crystal  symmetry  theory  larger of the electron and hole Fröhlich coupling constants
MgAl2O4 spinel  Fd-3m, No. 227  PBEsol's bands and phonons, by Fröhlich's formula  6.6